We ran HSE on a regular Si-Si bond with added H near the interface of SiO$_2$ on relaxed Si$_{0.25}$Ge$_{0.75}$(001) (0.7 Å into the Si0.25Ge0.75 from interface 2) (remark: one site in one model; the passivant doesn't stay bonded at the defect; the defect moves or rebonds away from this site; its rebonding leaves an atom further out short of a bond; not checked against measurements) and found that its binding energy (positive if bound) relative to interstitial H 8.6 Å into the Si0.25Ge0.75 (Fermi level at mid-gap of Si0.25Ge0.75) is 0.43 eV and its binding energy (positive if bound) relative to interstitial H 8.6 Å into the Si0.25Ge0.75 (Fermi level at the CBM of Si0.25Ge0.75) is 0.43 eV.